Simulation summary

Task: estimate the DFT-PBEsol result for MgZn2Sc2O6 (R3m).
Answer: formation enthalpy -2.6 eV per atom

Task: estimate the WC result for CsAg2I3 (Immm).
Answer: formation enthalpy -0.9 eV per atom

Task: estimate the DFT (LDA) result for NaKBr2 (Fm-3m).
Answer: formation enthalpy -2.1 eV per atom

Task: estimate the DFT (LDA) result for CuMgPd2 (Fm-3m, no. 225).
Answer: formation enthalpy -0.5 eV per atom